First-principles data

* coincidence interface of Rh(111) with Ti(0001), 16:13 surface cells in registry, relative rotation 13.9°, titanium strained by 1.6% and 1.6%: DFT (r2SCAN) (remark: an idealized interface) shortest Rh-Ti distance across the interface 2.28 Å